DFT results

ordered W0.6Mo0.4S1.4Se0.6 (Cm, monoclinic) | HSE06+D3(BJ) (remark: doubtful) | electron effective mass 0.59 electron masses
alpha-molybdenum monoboride(100), 7.8 Å film | r²SCAN | density of states within about 0.2 eV of the Fermi level 0.643 states/eV per atom
ordered Sn0.4Ge0.6Se0.4Te0.6(11-20) (R3m, rhombohedral), 6.3 Å film | HSE | mean distance to the nearest neighbour 2.645 Å | distance between the film's outermost nuclei 4.357 Å | shortest distance between two atoms 2.314 Å
HfTi2Si2 (P4/mbm, tetragonal) | HSE | density of states within about 0.2 eV of the Fermi level 0.551 states/eV per atom
CsCl-type CaPd, neutral V_Ca, 32-atom cell, Ca-rich | r²SCAN (remark: doubtful) | formation energy 2.80 eV
PbO2 (lead(IV) oxide) (Pnma, orthorhombic), Li_Pb, 1 in 8 | optB88-vdW | density of states within about 0.4 eV of the Fermi level 0.842 states/eV per atom
Sc5GeSe5(100) (C2/m, monoclinic), 17.1 Å film | HSE | density of states within about 0.2 eV of the Fermi level 0.292 states/eV per atom
Sc2AgAuAl2 (P3, trigonal) | HSE (remark: doubtful) | energy of mixing from ScAuAl and ScAgAl in the P-62c structure -3.953 meV/atom
ordered MoReS2.5Te1.5 (Pm, monoclinic) | r²SCAN+D3(BJ) | mean distance from Te to its 3 nearest neighbours 2.733 Å
Mn3FeNi12 (Cmmm, orthorhombic), neutral H_i, 32-atom cell, from the pure elements | r²SCAN | formation energy 0.05 eV
Mg2RhBiO6 (R3, rhombohedral), neutral Mg_i, 40-atom cell, from the pure elements | GGA-PBEsol | formation energy -3.16 eV
Ca8Pd5AuZn2 (Fmm2, orthorhombic) | GGA-PBEsol | density of states within about 0.4 eV of the Fermi level 0.452 states/eV per atom | energy of mixing from Ca4Au3Zn and Ca4Pd3Zn in the Pmm2 structure -9.973 meV/atom
Mg2AuIn (P4/mmm, tetragonal), neutral V_Mg, 32-atom cell, from the pure elements | r²SCAN+D3(BJ)+SOC (remark: doubtful: it includes the strain energy of another functional's geometry) | formation energy 1.35 eV
Eu2H3Br(11-20) (P-3m1, trigonal), 7.9 Å film | HSE | magnetic moment 2.33 μB per atom
monoclinic gallium(II) telluride (C2/m, monoclinic), Sn_Te (site 3 of 3), 1 in 18 | r²SCAN+D3(BJ) | lattice constant a 17.34 Å | lattice constant b 4.129 Å | lattice constant c 10.37 Å | mean distance from the doped site to its 3 nearest neighbours 2.665 Å | change in volume per atom -2.287 %
chalcopyrite copper aluminum sulfide (I-42d, tetragonal), Sn_Cu, 1 in 10 | optB86b-vdW (remark: doubtful: the moment doesn't fit the electron count, so bands are partly filled on this k-mesh) | net spin moment of the cell 0.848 μB | largest spin moment on one atom 0.230 μB
ordered BaGa0.5Al0.5 (R3m, rhombohedral), neutral V_Ga, 28-atom cell | HISS | density of states within about 0.4 eV of the Fermi level 0.711 states/eV per atom
Ta2Ge(100) (Pnma, orthorhombic), 13.6 Å film | r²SCAN+SOC | theoretical band gap 0.00 eV; vs experimental value: bulk Ta2Ge (phase not stated): band gap 0 eV (a metal, no gap)
Zr5Ge3 (Fmmm), Si substituting for Ge (9-fold site), 1 in 12 | GGA-PBEsol | density of states within about 0.4 eV of the Fermi level 0.899 states/eV per atom
BZrN2Cl(100) (I-4m2, tetragonal), 7.8 Å film | r²SCAN | mean distance to the nearest neighbour 1.733 Å | distance between the film's outermost nuclei 6.378 Å | shortest distance between two atoms 1.305 Å
Ba2AuN2(010) (C2/c, monoclinic), 8.5 Å film | HSE (remark: doubtful: this k-mesh is coarse for a metal) | ionization energy 1.93 eV
MnC2O6 (R-3, rhombohedral), sheet, 4 layers | r²SCAN | ionization energy 8.08 eV
ScV2B6 (P6/mmm, hexagonal), neutral Sc_V, 27-atom cell | HSE | density of states within about 0.4 eV of the Fermi level 0.190 states/eV per atom
TiRh2Sn (I4/mmm), neutral Rh vacancy, 32-atom cell, from the pure elements | r²SCAN+SOC | formation energy 1.62 eV